Simulation summary

Task: estimate the HSE06 result for a neutral Si-on-Ni antisite in SrNi2Si (space group Pmmn) (32-atom cell).
Answer: electronic density of states near the Fermi level (within about 0.4 eV) 0.341 states/eV per atom

Task: estimate the HSE06 result for the (10-11) surface of Cr2InCl6 (space group P-31m) (12.7 Å film) (remark: doubtful).
Answer: VBM depth below vacuum 5.59 eV

Q: What does r²SCAN give for substitutional Fe on the Co site in L21 MnCo₂Al (1 of 16 replaced) (remark: doubtful: it includes the strain energy of another functional's geometry)?
A: The substitution energy E_sub is 1.03 eV.

Task: estimate the HSE06 result for a (010) slab of cesium strontium zinc selenide Cs₂SrZn₂Se₄ (space group C2/m, monoclinic) (film 8.4 angstroms in thickness).
Answer: electron affinity 2.40 eV

Q: What does vdW-DF3-opt2 give for a (110) slab of Mo-Ru-Al compound MoRu₃Al₂ (space group P4/mmm, tetragonal) (film 8.4 angstroms in thickness)?
A: The electronic density of states near the Fermi level (within about 0.2 eV) is 0.682 states/eV per atom.

Task: estimate the PBEsol result for the neutral Pd vacancy in Pd-Au compound PdAu (space group Pmma, orthorhombic) (32-atom supercell).
Answer: electronic density of states near the Fermi level (within about 0.4 eV) 0.931 states/eV per atom

Q: What does PBEsol give for a (100) slab of palladium chromium oxide PdCrO₄ (space group Cmmm, orthorhombic) (film 9.4 angstroms in thickness)?
A: The electronic density of states near the Fermi level (within about 0.2 eV) is 0.448 states/eV per atom, the spin polarisation near the Fermi level is 46.72 % and the largest single-site spin moment (m_max) is 1.502 μ_B.

Task: estimate the HSE06 result for Ni substituting for Al in Ag7Al (space group P4/mmm) (1 in 4) (remark: doubtful).
Answer: substitution energy E_sub 1.00 eV